[r2SCAN] InSbSeTe2, atomically thin sheet, keeping the BiSbSeTe2 lattice (remark: doubtful): ionization potential (IP) = 5.67 eV